Formula & Space group & System & Functional & Remark & Result \\
\hline
HF2⁻-induced rupture of the Si–Si bond in the model SiGe cluster SiH2(OH)-Si(SiH3)(GeH3)2 in water & - & extra explicit waters: 3, etchant: 1 M, mechanism: associative & LC-ωPBE-D3(BJ)/SMD//B3LYP-D4 & this method missed its lab check & Gibbs free energy of the product complex relative to the separated reactants at 25 °C -75.3 kJ/mol \\
SiHCl3 on the Si-terminated (111) surface of NiSi2 & - & - & r2SCAN+rVV10//rev-vdW-DF2 & the same calculation in rev-vdW-DF2 missed its lab check on binding energies & harmonic ΔG_ads at 200 °C, 10 Pa 0.78 eV; harmonic ΔG_ads at 300 °C, 10 Pa 1.02 eV; harmonic ΔG_ads at 400 °C, 10 Pa 1.25 eV \\
clean (110) surface of molybdenum & - & reaction Mo-[C3H7Si]* + MoO2Cl2 → Mo-MoOCl2(O[C3H7Si])* at a full inhibitor layer of trichloro(propyl)silane (bound by Si(nPr)Cl3 → SiC3H7* + 3 Cl*; 2.0 per nm²), slab cell with a surface area of 1.54 nm² & rev-vdW-DF2//r2SCAN+rVV10 & not checked against measurements & adsorbed-product state energy with respect to the isolated reactants -1.32 eV \\
N on O's site in amorphous In-Ga-Zn oxide (In:Ga:Zn = 4:1:1) & - & at an O site originally bonded to Ga at 1.98 Å, Zn at 2.05 Å, In at 2.11 Å, In at 2.21 Å & HSE06 (relaxed in HSE06) & a learned potential made the glass; not checked against measurements, and a related check on crystals missed; the RPA puts such levels lower in energy; one site in one model; may include the glass's own relaxation; includes a lasting rearrangement of the glass & (+1/-1) CTL below the CBM 0.55 eV \\
amorphous oxide of In and Zn in the atomic ratio 1:3 & - & O atom (bonded to 1 In and 3 Zn at 1.95 to 2.09 Å), pristine, quenched model 2 & LAK on r2SCAN geometries & such values missed their lab check; a learned potential made the glass & ¹⁷O NMR quadrupolar coupling parameter C_Q -1.58 MHz \\
Cu3Ti-type Cu3Sn & - & relaxed using the r2SCAN functional, a the shortest axis and b the longest & DFT-HSE06 & - & ρλ along the a axis at constant λ 9.60 ×10⁻¹⁶ Ω m²; resistivity–mean free path product for transport along b, constant-λ approximation 9.74 ×10⁻¹⁶ Ω m²; product of bulk resistivity and electron mean free path for current along c, with constant mean free path 10.6 ×10⁻¹⁶ Ω m²; ρλ (constant λ, from direction-averaged σ) 9.95 ×10⁻¹⁶ Ω m² \\
MoSi2 & I4/mmm & free-standing 0.44 nm diameter [001] nanowire, 9 atoms per repeat, as Mo3Si6 & PBEsol on rescaled r2SCAN geometries & partly reconstructed from the ideal cut & Fermi-level DOS per atom 0.702 states/(eV atom) \\
amorphous SiO2 with 4.1 OH per nm² & - & band of the O-H stretch of OH bonded to Si (2 modes per cell) at the reacting site before the step O-H* + SiMe3(NMe2) → O-SiMe2(NMe2)* + CH4, 1.5 nm² cell & rev-vdW-DF2 & one small patch, and a learned potential made the glass & average length of the stretching bonds 0.970 Å \\
MgCl2(10-14) slab & - & reaction Mg* + 2 Cl* + 2 CO(g) → Mg vacancy + MgCl2(CO)2(g) at a top Mg atom (originally bonded to 5 Cl), A = 1.56 nm² per surface cell & HSE06-D3(BJ)//r2SCAN+rVV10 & not checked against measurements & overall energy of reaction per atom etched 2.61 eV \\
pristine CoO(100) surface & - & reaction Co(acac)2* + 2 H* (on O) → Co vacancy holding 2 H + Co(acac)2(g) at a top Co atom (originally bonded to 5 O), A = 1.42 nm² per surface cell & r2SCAN+rVV10 & not checked against measurements; a structure isn't fully relaxed; another spin state is close in energy & desorption energy of the etching product 2.69 eV \\
Σ49 (9-14)[11-2] symmetric tilt grain boundary in fcc Rh & - & - & LAK + Landauer transport & the same calculation in r2SCAN missed its lab check & area-specific resistance 0.405 fΩ m²; mean electron reflectance 49.0 %; Landauer–Büttiker conductance per unit area 1.210 ×10¹⁵ S/m² \\
RuH2(PF3) on the Al-terminated (100) surface of RuAl & - & - & RPBE//rev-vdW-DF2 & the same calculation in rev-vdW-DF2 missed its lab check & formation energy relative to Ru(s), HF(g), PH3(g) and H2(g) -2.83 eV \\